Simulation summary

We ran RPBE//r²SCAN+rVV10 on the etch step (*O)SiF3 + HF(g) + HF(g) → *OH + HF(g) + SiF4(g) (HF breaking the last Si-O back bond, with a second HF as the proton's relay; once the site has reacted with 2 HF) on amorphous SiO$_{2}$ surface with 4.1 OH nm⁻² (initial Si site coordination: 3 F at 1.57/1.57/1.57 Å + 1 O at 1.59 Å, A$_{cell}$ = 1.45 nm²) (remark: r2SCAN+rVV10 missed its lab check on barriers; a higher saddle may lie on the way; a lower path may exist; one patch of a glass that a learned potential made; one site of one small amorphous model; the surface is metastable, as it has a lower form) and found that its E(TS) − E(adsorbed state) is 1.67 eV, its saddle-point energy relative to the separated reactants is 0.88 eV, its reverse activation energy from the adsorbed products is 0.99 eV and its overall activation barrier including product desorption (maximum energy increase from any state to a subsequent one) is 1.67 eV.
When the ligand transfer F* + GeCl4 → Cl* + GeFCl3, which hands Cl to a top Al atom (originally bonded to 5 F) on (01-12) surface of α-AlF$_{3}$ at its pentacoordinate site (cell area 1.92 nm²) is calculated with HSE06-D3(BJ)//r²SCAN+rVV10 (remark: r2SCAN+rVV10 missed its lab check on barriers; a lower path may exist), the E(TS) − E(adsorbed state) is 0.50 eV, the saddle-point energy relative to the separated reactants is -0.16 eV and the reverse activation energy from the adsorbed products is 0.12 eV.
When the etch step (*N)SnF3 + HCl(g) → *NH + SnClF3(g) (HCl breaking the last Sn-N back bond; once the site has reacted with 2 HF; Sn in place of the reacting Si atom; the site also has a dative bond to *NH; the site also has a dative bond to *NH2) on NH$_{2}$/NH-terminated β-Si$_{3}$N$_{4}$(0001) (6.0 NH$_{2}$/nm², 6.0 NH/nm²) (in-plane cell area of 1.50 nm²) is calculated with RPBE//r²SCAN+rVV10 (remark: r2SCAN+rVV10 missed its lab check on barriers; a higher saddle may lie on the way; the saddle covers only a later part of the step), the E$_{act}$ (adsorbed reactants → TS) is 0.98 eV, the saddle-point energy relative to the separated-reactant asymptote is 0.76 eV and the overall E$_{a}$ (max. rise from any state to a later one, incl. desorption) is 0.98 eV.
We ran rev-vdW-DF2//r²SCAN+rVV10 on the etch step (*Si)GeHCl2 + HF(g) + H2O(g) → *SiH + GeHCl2F(g) + H2O(g) (HF breaking the last Ge-Si back bond, with H2O as the proton's relay) on H-covered Si(111) with one adatom bound to each topmost Si (in-plane cell area of 1.15 nm²) (remark: r2SCAN+rVV10 missed its lab check on barriers) and found that its E$_{act}$ (adsorbed reactants → TS) is 2.05 eV, its saddle-point energy relative to the separated-reactant asymptote is 1.23 eV and its reverse activation energy relative to the adsorbed products is 1.56 eV.
When the reaction H(g) + CH3* → CH4(g) (abstraction by a radical) at a surface Si atom on 4H-SiC(0001) that is otherwise covered with H (H bonded to a neighbouring Si, A = 0.98 nm² per cell) is calculated with rev-vdW-DF2//r²SCAN+rVV10 (remark: r2SCAN+rVV10 missed its lab check on barriers), the barrier height referenced to the adsorbed state is 0.70 eV, the ΔE$_{TS}$ with reactants at infinite separation as reference is 0.67 eV and the reverse activation energy from the adsorbed products is 1.81 eV.
When the reaction O-H* + InMe3 → O-InMe2* + CH4 (first ligand exchange) on hydroxylated alpha-Al$_{2}$O$_{3}$ (0001) surface with 15.3 bridging OH groups per square nanometre (surface supercell of 1.37 nm²) is calculated with HSE06-D3(BJ)//r²SCAN+rVV10 (remark: r2SCAN+rVV10 missed its lab check on barriers), the barrier height referenced to the adsorbed state is 1.11 eV, the ΔE$_{TS}$ with reactants at infinite separation as reference is -0.24 eV and the reverse activation energy from the adsorbed products is 1.53 eV.
We ran optB88-vdW//r²SCAN+rVV10 on the reaction PhPO3H2 → C6H6O3P* + H* (by O-H scission; PhPO3H2 = phenylphosphonic acid) on bare Cu(111) (0.88 nm² cell) (remark: r2SCAN+rVV10 missed its lab check on barriers) and found that its surface reaction barrier starting from the adsorbed state is 0.60 eV and its ΔE‡ relative to the separated reactants is -0.62 eV.
We ran rev-vdW-DF2//r²SCAN+rVV10 on the reaction Ge-H* + PH3 → Ge-PH2* + H2 on Ge(100)-(2×1):H with one H per dimer atom (supercell area of 1.28 nm²) (remark: r2SCAN+rVV10 missed its lab check on barriers) and found that its surface reaction barrier starting from the adsorbed state is 1.93 eV and its ΔE‡ relative to the separated reactants is 1.72 eV.
When the ligand transfer F* + BCl3 → Cl* + BFCl2, which hands Cl to a top Hf atom (originally bonded to 5 F and 3 O; already with 2 Cl in place of as many F; already 2.8 Å from its original site) on fluorinated (-111) facet of m-HfO$_{2}$ carrying 18.3 F per square nanometre (cell area 1.31 nm²) is calculated with HSE06-D3(BJ)//r²SCAN+rVV10 (remark: r2SCAN+rVV10 missed its lab check on barriers; a higher saddle may lie on the way; other bonds change too; the starting surface has a lower form; the surface is metastable, as it has a lower form), the E(TS) − E(adsorbed state) is 0.20 eV and the overall activation barrier including product desorption (maximum energy increase from any state to a subsequent one) is 1.03 eV.
When the reaction SiH3* → SiH2* + H* (decomposition of an adsorbed fragment; the group's H moves to a surface Si atom that is three or more bonds from its site, and its Si atom bonds to a surface Si atom that is bonded to its site) at the two atoms of one dimer (Si-SiH3 and Si-H) on otherwise adsorbate-free Si(001) 2×1 surface with one Ge atom in the subsurface directly under the adsorption site (surface supercell of 2.36 nm²) is calculated with HSE06-D3(BJ)//r²SCAN+rVV10 (remark: r2SCAN+rVV10 missed its lab check on barriers; a bare dimer is flat rather than buckled in some state; a spin crossing wasn't calculated; a structure isn't fully relaxed; its electronic state is in doubt), the barrier height is 1.07 eV.
We ran r²SCAN+rVV10 on the reaction C2H3O2* + NH3 → AcOH + NH2* at a full inhibitor layer of acetic acid (bound by AcOH → C2H3O2* + ½ H2; 7.6 per nm²) on bare Ru(0001) (1.57 nm² cell) (remark: this method missed its lab check on layers' densities and losses; includes a rearrangement of the surface) and found that its surface reaction barrier starting from the adsorbed state is 1.50 eV.
We ran RPBE//r²SCAN+rVV10 on the reaction SiMe2(nOct)(NMe2) → C12H28NSi* + H* (by C-H scission; SiMe2(nOct)(NMe2) = (dimethylamino)dimethyl(octyl)silane) on clean (110) facet of Mo (supercell area of 1.54 nm²) (remark: r2SCAN+rVV10 missed its lab check on barriers; crowded by its periodic images) and found that its surface reaction barrier starting from the adsorbed state is 0.65 eV and its ΔE‡ relative to the separated reactants is 1.60 eV.